Ga3AlP4 (space group P-43m) by HSE06 => lattice thermal conductivity in its best direction at 300 K by the Boltzmann equation in HSE06 62.15 W/(m K), rise in the lattice thermal conductivity in HSE06 at 300 K with one isotope of each element 3.5 %
germanium disulphide (space group P4₂/nmc, tetragonal) by r²SCAN+D4 with independent particles and HSE06's gap => spread of the onset of absorption between polarisations 0.50 eV, limiting solar efficiency of a film 500 nm thick 9.3 %, electronic permittivity by independent particles 5.72, absorption coefficient at 589 nm 0.00 per μm